Simulation summary

Q: What does r2SCAN with half a core hole give for an O atom (neighbours Ga at 1.86 Å (which has 4 O), Ga at 1.88 Å (4 O), In at 2.20 Å (5 O); 2.41 Å from the defect) at an O vacancy (charge +2; the missing O was bonded to 2 Ga and 1 Zn; nearest metals Ga at 1.6 Å, Zn at 1.9 Å, Zn at 2.5 Å, Ga at 2.8 Å and Zn at 3.1 Å) in amorphous form of InGaZnO4 (1 eV line broadening, absolute energy scale set by the measured peak of ZnO) (remark: such values missed their lab check; a learned potential made the glass; includes a lasting rearrangement of the glass)?
A: The E_onset (O K-edge, σ = 0.25 Mb) is 532.07 eV, the E_centroid (O K-edge XAS, 528–548 eV) is 538.85 eV, the O K-edge XANES peak energy (peak 1 of 3) is 534.5 eV, the O K-edge photoabsorption peak location (no. 2 of 3) is 536.6 eV and the energy of the 3rd of 3 absorption maxima at the oxygen K edge is 542.3 eV.